Calculated properties

| Compound | Symmetry | Case | Functional | Hole eff. mass (directional harmonic avg.) [m0] | Elastic strain energy [meV/atom] | Mean in-plane stress (negative in compression) [GPa] |
|---|---|---|---|---|---|---|
| tetragonal Ti3SrBa2O9 | P4mm | +1.5% biaxial strain parallel to (100), zero out-of-plane strain | PBE | 1.354 | 4.006 | 3.454 |